complex of a Ga vacancy and 3 added H near the a-SiO2/a-InGaZnO4 interface, d_int = 2.6 Å (in a-InGaZnO4, from interface #1) by HISS (remark: one site in one model; the defect moves or rebonds away from this site; includes a wider rearrangement of the stack; not checked against measurements) → energy released on binding 3 free H atoms at constant charge +2 14.36 eV